Simulation summary

r2SCAN+D3(BJ) gives monoclinic Zr2TaSe4Te2 (C2/m) a formation enthalpy of -1.14 eV atom⁻¹.
r²SCAN gives zircon-type YVO4 (+3% [001]/[100] shear strain) a strain energy Es of 1.840 meV atom⁻¹ and a shear stress σs of 1.476 GPa.
GGA-PBEsol predicts that cubic RbTaF3 (Pm-3m) (remark: doubtful: the cells may be in different spin or electronic states, so their differences needn't come from the stated change) has an average volume per atom of 15.7 A^3/atom.
SevenNet-l3i5+D3(BJ) (machine-learned potential) predicts that LiTeO3F (C2/m) (remark: doubtful: it relaxed to a cell whose proportions differ from the given one's by over 8%; without LO-TO splitting) has a highest phonon wavenumber at q = 0 (without LO–TO splitting) of 846 cm^-1.
HSE gives Cd2SnGeN4 (I-4) an electron band mass of 0.12 m₀.
GGA-PBEsol predicts that rhombohedral SrCdSn2O6 (R3) has an average volume per atom of 13.8 A^3/atom.
r²SCAN gives Cs2KLa3Te6 (C2/m) (on the lattice of Cs2KAc3Te6) an average nearest-neighbor distance ⟨dNN⟩ of 3.437 Å and a ⟨d⟩ from the La site to its 6 NNs of 3.307 Å.
PET-MAD-S 1.6 (machine-learned potential) gives trigonal KRb2Nb3O9 (P3m1) an average volume per atom of 13.5 A^3/atom.
r²SCAN predicts that InAl4Sb5 (Cm) has a ⟨d⟩ from the In site to its 4 NNs of 2.814 Å.
r²SCAN predicts that hexagonal AgF (P63/mmc) (biaxially strained by +1.2% in the (0001) plane) has a calculated min. direct gap of 0.670 eV. In experiments on unstrained AgF (Fm-3m), the smallest direct gap is 4.63 eV (single crystal, direct transition at zone centre).
SevenNet-0 (machine-learned potential) predicts that rhombohedral CaGeIn4Se8 (R3m) has a B0 of 40 GPa.
SCAN gives tetragonal Ir3Ga2Al (P4/mmm) a density of states within about 0.2 eV of the Fermi energy of 0.351 states/eV per atom.
GGA-PBEsol gives trigonal InAl4BSb6 (P3m1) a modulus of rigidity (Hill average) of 27.75 GPa, an E_Hill of 71.20 GPa, an elastic tensor component C11 of 91.51 GPa, an elastic tensor component C12 of 36.67 GPa, an elastic tensor component C13 of 31.08 GPa and an elastic tensor component C33 of 113.0 GPa.
mBEEF predicts that Mo2ReSSe5 (Cm) (remark: doubtful: it includes the strain energy of another functional's geometry) has a formation enthalpy of -0.41 eV atom⁻¹.
MS-PBEl predicts that L12 Ni3Ge (biaxially strained by -4.5% in the (111) plane) has a mean Fermi velocity ⟨vF⟩ of 1.786 10⁵ m/s, a strain energy Es of 68.12 meV atom⁻¹ and an average in-plane stress (tensile positive) of -25.02 GPa.
HISS gives MnRh2Al3 (P4/mmm) an average volume per atom of 13.7 A^3/atom.